DFT results

Q: What does r²SCAN give for wurtzite CdS (+4.5% shear deformation between [0001] and [112̄0])?
A: The strain energy E_s is 2.364 meV atom⁻¹ and the τ_shear is 0.658 GPa.